zeta-Nb2O5, germanium replacing niobium by DD-RSH-CAM (remark: this method missed its lab check on levels) => zero phonon line (electron capture at charge 0) 2.92 eV, relaxation energy (electron capture at charge 0) 1.80 eV, mean phonon energy (electron capture at charge 0) 49 meV, lower bound on the Huang Rhys factor (electron capture at charge 0) 36.6, classical barrier to nonradiative capture (electron capture at charge 0) 0.17 eV, emission peak if radiative (electron capture at charge 0) 1.12 eV
gas-phase ion-pair formation e⁻ + BCl2(OtBu) → BCl(OtBu)⁺ + Cl⁻ + e⁻ by B2GP-PLYP-D3(BJ)//ωB97X-D3(BJ) (remark: not checked against measurements) => thermochemical threshold energy at 0 K 7.48 eV
polar orthorhombic HfO2 (space group 29) with cation-site Mn at 3.12% and compensating O vacancies on 1.56% of the O sublattice, stress-free, one quasi-random Hf31MnO63 cell, single domain, axis 1 the long one and 3 along the polarization as counted from fluorite by LDA (remark: not checked against measurements) => piezoelectric constant e33 -1.36 C/m², piezoelectric constant e31 -1.18 C/m², piezoelectric constant e32 -1.35 C/m², piezoelectric constant e15 -0.15 C/m², piezoelectric constant e24 0.68 C/m²
coherent epitaxial Mo layer on clean TiN(100) by PBEsol (remark: the same calculation in r2SCAN+rVV10 missed its lab check on wetting) => energy per atom to add monolayer 1 from the unstrained bulk metal (negative if it wets) 1.68 eV, energy per atom to add monolayer 2 from the unstrained bulk metal -0.26 eV, energy per atom to add monolayer 3 from the unstrained bulk metal 0.25 eV, change in surface energy from the first monolayer, against the bulk metal 3.02 J/m², binding energy per atom of the first monolayer against free atoms (positive if bound) 5.44 eV
SiCl2CH2CHCH2* decomposition to CH2CHCH2* + SiCl2* on an Si-terminated IrSi(011) slab with axes labelled so that b < a < c by r²SCAN+rVV10//rev-vdW-DF2 (remark: not checked against measurements) => reaction energy (each species adsorbed separately) -0.41 eV
Pt (Fm-3m), unsupported Ø 0.98 nm nanowire with [110] axial orientation, made, 14 atoms per repeat by PBEsol => density of states at the Fermi level 1.23 states/(eV atom)
gaseous MoF2, name: molybdenum difluoride by CCSD(T)//ωB97X-D3(BJ) (remark: not checked against measurements; a ground state's spin is unsure) => adiabatic electron affinity 1.43 eV, anion vertical detachment energy 2.00 eV
wurtzite GaN (P63mc), manganese replacing gallium, charge +2, spin 1, about C3v symmetry, nucleus: Ga with 4 N at 1.94 to 1.97 Å, 6.08 Å from the atom with the most spin, mean of 6 alike by r²SCAN on HSE06 geometries => quadrupole coupling eQVzz/h of ⁶⁹Ga 6.65 MHz, net spin on the atom (in its Voronoi cell) 0.000 electrons
the reaction H2O* + O* → 2 OH* on Ni/Si-terminated NiSi(010) (axes b < a < c) by rev-vdW-DF2 (remark: this method missed its lab check) => activation barrier from the separately adsorbed reactants 0.14 eV
fcc Ag, vacancy paired with a palladium substitutional, in the lowest form on its migration path by r2SCAN (remark: a rival form or path lies close; the same calculation in PBEsol missed its lab check) => lowest principal value of the elastic dipole (positive if it expands the crystal) -5.6 eV, middle principal value of the elastic dipole (positive if it expands the crystal) -5.5 eV, highest principal value of the elastic dipole (positive if it expands the crystal) -5.5 eV
bare, distorted (100) surface of cubic TaN, O atom (bonded to Mo, and to Ta of the surface; one of 2 alike) of intact adsorbed MoO2Cl2, coverage 0.65 per nm² by PBEsol ΔSCF on r²SCAN+rVV10 geometries (remark: not checked against measurements; the thin slab distorts; the surface is metastable, as it has a lower form; the slab is probably too thin, so it may be 0.4 eV off) => core-level O 1s binding-energy shift (relative to O bonded to Mo in gaseous MoO2Cl2, after adding the adsorbate-free surface's work function) -4.69 eV
gaseous InMe2(SiH3), name: dimethyl(silyl)indium by binary-encounter-Bethe (BEB) theory on Hartree-Fock orbitals with an ωB97M-V threshold (remark: not checked against measurements) => electron-impact ionization rate coefficient (Maxwellian electrons, kT = 2 eV) 5.2e-16 m³/s, electron-impact ionization rate coefficient (Maxwellian electrons, kT = 3 eV) 3.8e-15 m³/s, electron-impact ionization rate coefficient (Maxwellian electrons, kT = 5 eV) 2.3e-14 m³/s, electron-impact ionization rate coefficient (Maxwellian electrons, kT = 10 eV) 1.1e-13 m³/s
ion-pair production in the gas phase (e + TiClI → TiI⁺ + Cl⁻ + e) by B2GP-PLYP-D3(BJ)//ωB97X-D3(BJ) (remark: not checked against measurements) => thermochemical threshold energy at 0 K 8.29 eV
amorphous-state AlOF, reaction AlBr* + F* + HBr(g) → AlBr2* + HF(g) at a top Al atom (originally bonded to 4 F and 2 O), in a rebuilt form of the surface, 1.39 nm² cell by ωB97M-V//r²SCAN+rVV10 (remark: not checked against measurements; a state may be metastable; one site of one small amorphous model) => reaction energy of the ligand's uptake 0.47 eV
the reaction cyclo[CH(O)CHCHCHCHCH]* → C6H6* + O* on Mo(110) by harmonic transition-state theory on optB88-vdW//rev-vdW-DF2 (remark: the same calculation in rev-vdW-DF2 missed its lab check on barriers) => log10 of the forward rate constant in s⁻¹ (200 °C) 11.5, log10 of the forward rate constant in s⁻¹ (300 °C) 11.8, log10 of the forward rate constant in s⁻¹ (400 °C) 12.0, log10 of the backward rate constant in s⁻¹ (300 °C, per site at unit coverages) -5.9
NH2/NH-terminated amorphous Si3N4 (4.3 NH2/nm², 4.3 NH/nm²), reaction [C4H11N]* + HfCl4 → [C4H11N]·HfCl4* at a full inhibitor layer of butylamine (bound by BuNH2 → C4H11N*; 1.7 per nm²), 1.16 nm² cell, gas at 10 Pa by transition-state theory on r²SCAN+rVV10 (remark: not checked against measurements; an unconfirmed saddle; its edge-sharing tetrahedra may be unusually reactive; one patch of a glass that a learned potential made; the reference layer relaxed to a lower form; the slab has a lower form; with estimated vibrations) => log10 of the prefactor of the reaction from the adsorbed state in s⁻¹ (250 °C) 13.1, log10 of the rate constant of the reaction from the adsorbed state in s⁻¹ (250 °C) -2.6
gaseous PH2(SH), name: (sulfanyl)phosphine by ωB97M-V//ωB97X-D3(BJ) (remark: not checked against measurements) => vertical ionization energy 9.88 eV, adiabatic ionization energy 9.07 eV, adiabatic electron affinity 0.02 eV, anion vertical detachment energy 1.49 eV
rock salt Zn0.67Mg0.33O with uncompensated vacancies on 2.08% of the O sites, stress-free, one quasi-random Zn32Mg16O47 cell by r2SCAN (remark: not checked against measurements) => lattice constant a 4.244 Å
sinoite (Si2N2O), oxygen-site vacancy, charge -1, spin 1/2, about C1 symmetry, nucleus: O with 2 Si at 1.63 Å, 3.64 Å from the atom with the most spin by PBEsol on HSE06 geometries => isotropic ¹⁷O hyperfine coupling a -9.21 MHz, axial ¹⁷O hyperfine coupling b (A∥ = a + 2b) -3.59 MHz, quadrupole coupling eQVzz/h of ¹⁷O -4.54 MHz, net spin on the atom (in its Voronoi cell) 0.040 electrons
polar orthorhombic ZrO2 (space group 29) with cation-site Ni at 3.12% and compensating O vacancies on 1.56% of the O sublattice, stress-free, one quasi-random Zr31NiO63 cell by LDA (remark: not checked against measurements) => Hill bulk modulus 217 GPa, Hill shear modulus 102 GPa
a-C:H with a hydrogen content of 36 at.% (simulation cell C96H54), one CO molecule, at one cell's bottleneck, in a ring of 23 C atoms, centred 1.57 Å from the nearest atom of the undisturbed glass, closest contact O to H 2.06 Å by PBE0-D3(BJ) on r²SCAN+rVV10 geometries (remark: not checked against measurements; the glass is a bond-switching model; for the intact gas, which may also react with the glass) => barrier to permeation (highest point of the easiest path through the glass, relative to the free gas) 1.64 eV, barrier to diffusion (highest point of the easiest path through the glass, relative to the lowest site) 1.43 eV
4H-SiC, silicon-site vacancy paired with a carbon-on-silicon antisite, 4H polytype, charge -3, spin 1/2, on the hexagonal site of Si and the quasi-cubic site of Si, about Cs symmetry, nucleus: C with 3 Si at 1.77 to 1.78 Å, 3.42 Å from the atom with the most spin, mean of 2 alike by PBEsol on HSE06 geometries => isotropic ¹³C hyperfine coupling a 11.6 MHz, axial ¹³C hyperfine coupling b (A∥ = a + 2b) 5.13 MHz, net spin on the atom (in its Voronoi cell) 0.058 electrons
gaseous SiMe2F, name: fluorodimethylsilicon by CCSD(T)//ωB97X-D3(BJ) (remark: not checked against measurements) => vertical ionization energy 7.97 eV, adiabatic ionization energy 6.77 eV, vertical electron affinity 0.58 eV, anion vertical detachment energy 1.76 eV
dissociation of MoOBr* into MoO* and Br* on Si-terminated hexagonal MoSi2(10-11) by optB88-vdW//rev-vdW-DF2 (remark: the same calculation in rev-vdW-DF2 missed its lab check; the surface itself rearranges) => activation barrier from the adsorbed reactant 1.08 eV
the gas-phase reaction Co(iPr-amd)2 → CoH(iPr-amd) + CH3CH(CH3)NC(CH3)NC(CH3)CH3, iPr-amd: N,N'-diisopropylacetamidinate by ωB97M-V//PBE0-D3(BJ) (remark: this method missed its lab check on main-group barriers; the saddle lies below the separated products) => activation enthalpy at 298 K (one step) 158.5 kJ/mol
gas-phase ligand-exchange reaction WF6 + AlH3 → WHF5 + AlH2F by transition-state theory with Eckart tunneling on r²SCAN-D4//ωB97X-D3(BJ) (remark: not checked against measurements; overstated, as the saddle lies below the reactants; the pair may be trapped as a complex) => log10 of the rate constant in cm³ molecule⁻¹ s⁻¹ (100 °C, high-pressure limit) -12.1, log10 of the rate constant in cm³ molecule⁻¹ s⁻¹ (200 °C, high-pressure limit) -12.1, log10 of the rate constant in cm³ molecule⁻¹ s⁻¹ (300 °C, high-pressure limit) -12.1, log10 of the rate constant in cm³ molecule⁻¹ s⁻¹ (400 °C, high-pressure limit) -12.1
amorphous gallium zinc oxide with an atomic Ga:Zn ratio of 1:2, Ga atom (neighbours O at 1.81, 1.84 and 1.99 Å; nearest metal Zn at 2.68 Å; 1.67 Å from the defect) with the most spin in its sphere at an O vacancy holding one H (charge 0; as H on metal; the missing O was bonded to 3 Ga; nearest metals Ga at 1.7 Å, Ga at 1.9 Å, Ga at 2.1 Å, Zn at 2.6 Å and Zn at 3.4 Å) by r2SCAN (remark: not checked against measurements; a learned potential made the glass; it may ionize in a larger cell; this method's Ga and In couplings were 30 to 70% too small in two measured radicals; the isotropic part lacks core polarization; this form is never the stable one in HSE06) => isotropic ⁶⁹Ga hyperfine coupling 2124 MHz, principal ⁶⁹Ga hyperfine value (smallest in size) 2054 MHz, principal ⁶⁹Ga hyperfine value (middle in size) 2058 MHz, principal ⁶⁹Ga hyperfine value (largest in size) 2258 MHz
diamond cubic Si (Fd-3m), tungsten substitutional, in its lowest form at each charge by HSE06 => relaxation volume (charge -1, Fermi level at the valence band top) 4.9 Å³, relaxation volume (charge -1, Fermi level at the conduction band bottom) 7.7 Å³, slope of the formation energy with tensile biaxial strain in the (001) plane (charge -1, Fermi level at the valence band top, minimum over orientations) -51 meV/%, slope of the formation energy with tensile biaxial strain in the (001) plane (charge -1, Fermi level at the valence band top, maximum over orientations) -11 meV/%, slope of the formation energy with tensile strain under uniaxial stress along [110] (charge -1, Fermi level at the valence band top, minimum over orientations) -24 meV/%, slope of the formation energy with tensile strain under uniaxial stress along [110] (charge -1, Fermi level at the valence band top, maximum over orientations) -5 meV/%
polar orthorhombic (Pca21) ZrO2 with Al on 6.25% of the cation sites and F on 3.12% of the anion sites, stress-free, one quasi-random Zr30Al2O62F2 cell, lowest unconstrained path found for polarization reversal in 32 formula units by LDA (remark: not checked against measurements) => switching barrier 35.5 meV per formula unit
La,F-codoped t-HfO2 (P42/nmc) with 6.25% La on the cation sublattice and 3.12% F on the anion sublattice, stress-free, one quasi-random Hf30La2O62F2 cell by LDA (remark: not checked against measurements) => calculated band gap (counting any defect levels) 4.46 eV
AlN(10-10) passivated with NH2 on Al and H on N, one on each top-layer atom, reaction N-AlMe(OiPr)* + H → N-Al(OiPr)* + CH4 (ligand's removal by a hydrogen atom; following N-H* + AlMe2(OiPr) → N-AlMe(OiPr)* + CH4; the grafted Al is bonded to one N and one NH2 of the surface), 0.93 nm² cell by RPBE//r²SCAN+rVV10 (remark: not checked against measurements) => activation barrier (from the adsorbed state) 0.84 eV, transition-state energy (relative to the separated reactants) 0.80 eV, reverse barrier (from the adsorbed products) 2.44 eV
Ir (Fm-3m), interstitial N paired with Al substituting for Ir, 108-site supercell by r2SCAN (remark: not checked against measurements; the interaction reaches far, so further shells and periodic images may matter; only an order of magnitude, with no vibrational entropy) => log10 of the equilibrium pairing constant (the pairs' concentration over the product of the lone atoms', all per host atom, in dilute solution at 100 °C) 7.7, log10 of the equilibrium pairing constant (the pairs' concentration over the product of the lone atoms', all per host atom, in dilute solution at 400 °C) 4.5